PBEsol gives InPu2Rh2 (P4/mbm, #127) a V/N of 20.2 Å³/atom.
SevenNet-l3i5 (machine-learned potential) gives AsPd2Rh2Sb (P4mm, #99) a V/N of 16.8 Å³/atom.
rVV10 gives C3H9In (P42/n, #86) (at p = 4.5 GPa) (remark: doubtful) an orientationally averaged effective hole mass (harmonic average) of 1.250 m_e.
r2SCAN+D3(BJ) gives C8H16N2O8S2 (P-1, #2) (under uniaxial strain of -1.5% in the [001] direction) a strain-induced change in total energy of 0.060 meV/atom and a uniaxial stress (tension positive) of -0.282 GPa.
r2SCAN+rVV10 gives In5Ga3As8 (C2/m) (remark: doubtful) a D(E) averaged from about 0.4 eV below to about 0.4 eV above EF of 0.458 states/eV per atom.
HSE06 gives AlAsCo2Ta2 (Pmn21, #31) a calculated band gap Eg of 1.30 eV.
MACE-MPA-0 (machine-learned potential) gives Al2CoFeIr2Sc2 (P-4m2, #115) a bulk modulus of 158 GPa.
r2SCAN+SOC gives VRuPd2 (P4/mmm) (on the lattice of VRuCo2) a D(E) averaged from about 0.2 eV below to about 0.2 eV above EF of 0.648 states/eV per atom.
PBEsol predicts that Ca3Nb2O9Sn (P-3m1, #164) has a minimum optical phonon frequency ω_min at the Γ point (imaginary modes negative) of -164.4 cm-1.
r2SCAN gives ordered ScAs0.5Sb0.5 (R-3m, #166) a V/N of 22.9 Å³/atom.
EAM (force field) predicts that Fe3CoPt4 (C2/m) has a bulk modulus of 219 GPa.
r2SCAN gives ordered PbS0.8Se0.2 (I4/m, #87) an effective mass of electrons of 0.17 m_e.